Simulation summary

Task: estimate the HSE06 on r2SCAN geometries result for an O atom (bonded to 2 Ga and 1 Zn; 3.00 Å from the defect) at interstitial H (charge -1; as H on metal; nearest metals Ga at 1.6 Å, Ga at 2.5 Å, In at 2.7 Å, Ga at 3.2 Å and Ga at 3.8 Å) in amorphous InGaZnO4 with a low mass density of 5.24 g cm⁻³ (remark: such values missed their lab check; a learned potential made the glass; usually not the lowest form at this charge).
Answer: quadrupole coupling C_Q of ¹⁷O 5.53 MHz